r²SCAN gives Li2CeBiS4 (P2/m, monoclinic) a bismuth electric field gradient (Vzz) of 2.00 ×10²¹ V/m², an asymmetry parameter η of the Bi EFG tensor of 0.27, a magnitude of CQ(Bi) of 20.4 MHz and a position of the highest-frequency peak in the bismuth NQR spectrum of 3.37 MHz. r²SCAN gives RbY(SeO3)Cl2 (P-1, triclinic) a single-crystal elastic constant C24 of -6.3 GPa, a single-crystal elastic constant C25 of 0.3 GPa, a single-crystal elastic constant C26 of 1.2 GPa, a single-crystal elastic constant C34 of -0.2 GPa, a single-crystal elastic constant C35 of -2.1 GPa and a single-crystal elastic constant C36 of -0.5 GPa. r²SCAN predicts that Mn2Fe3 (P4/mmm) has an unscreened free-carrier plasma energy ħω_p of 2.63 eV, a lowest bare plasma energy over all polarisations of 2.35 eV, an energy of the lowest-lying plasmon of 10.97 eV, a −ε′/ε″ (633 nm) of 0.12, an opaque-surface solar absorptance α_sol of 37 % and a VLT (10 nm film) of 16 %. r²SCAN predicts that Hf2TiZnN (P4/mmm, tetragonal) has an electron occupation of the 2p subshell per nitrogen atom of 4.1 and a centre of gravity of the occupied N 2p states with respect to the Fermi energy of -5.69 eV.